Calculated properties

* wurtzite GaN(0001) sandwiched between short-circuited Ti-terminated TiB₂(0001) electrodes, 8 cation planes thick, AlB2-type TiB2 strained to fit the film, abrupt single-domain model, at the interface that the polarization points away from: r2SCAN+rVV10 (remark: not checked against measurements; the electrode is strained by up to 5.2%) areal density of contacts from the film's N to the electrode's Ti 11.4 per nm², shortest length of contacts from the film's N to the electrode's Ti 1.99 Å, mean length of contacts from the film's N to the electrode's Ti 1.99 Å, areal density of contacts from the film's Ga to the electrode's Ti 34.2 per nm², shortest length of contacts from the film's Ga to the electrode's Ti 3.19 Å, mean length of contacts from the film's Ga to the electrode's Ti 3.20 Å